Computed values

SrCaMgP2, film, in (110) orientation,, film thickness ~8 Å, plane indexed on the ordered lattice, Cd replacing the outermost Ca atoms | HISS | electron affinity 2.56 eV
La2AgP2O in C2/m, (110) surface, 4.0 Å film | HSE06 | electron affinity 1.93 eV
calcium hexafluorotitanate, film, in (001) orientation,, slab thickness of about 8 Å | LDA | electron affinity 5.09 eV
monoclinic Bi3SeS3 (010) surface in #11, thickness t = 7.7 Å | rev-vdW-DF2 | electron affinity 4.21 eV
rhombohedral KIrS2 (11-20) surface in #166, thickness t = 7.4 Å | r2SCAN+D3(BJ) | electron affinity 3.04 eV
rhombohedral MgPb2Sn2S5 (11-20) surface in #160, thickness t = 8.0 Å | PBEsol | electron affinity 3.33 eV
B2PSb in R3m, (11-20) surface, 3.5 Å film | rev-vdW-DF2 | electron affinity 4.31 eV
AsP5, v(P) (q = 0) (site 4 of 5) in a sheet, simulation box of 30 atoms | r²SCAN (remark: doubtful) | electron affinity 4.73 eV
monoclinic RaS2 (010) surface in #15, thickness t = 9.6 Å | optB86b-vdW | electron affinity 2.72 eV
Mo2SeTe3 in P2/m, sheet, 2 layers | MS-PBEl | electron affinity 3.98 eV
CrAlSe3 in P21/m, sheet, 1 layer | HISS | electron affinity 4.50 eV
monoclinic Ga2AlAsTe3 (010) surface in #8, thickness t = 8.2 Å | PBEsol | electron affinity 4.20 eV
SrCaO4 in C2/m, (010) surface, 7.1 Å film | HISS | electron affinity 0.68 eV
orthorhombic scandium(III) telluride (010) surface in #71, thickness t = 11.5 Å | BEEF-vdW | electron affinity 4.66 eV
CaAg2S2 in P-3m1, (11-20) surface, 10.3 Å film | LDA | electron affinity 4.27 eV
tetragonal SnPtO4 (110) surface in #109, thickness t = 9.3 Å | HSE06 | electron affinity 6.02 eV